Computed values

- tetragonal calcium metavanadate (CaV2O6) [I4/mmm]: G0W0@r²SCAN (remark: or more) G0W0 electron effective mass along the heaviest direction 50 m₀